Computed values

r2SCAN+rVV10 with HSE06 band edges gives the point defect F(Te) in rocksalt barium monotelluride in Fm-3m (at the allowed chemical potentials that minimize its formation energy) a defect formation enthalpy with the Fermi energy at midgap of 0.16 eV.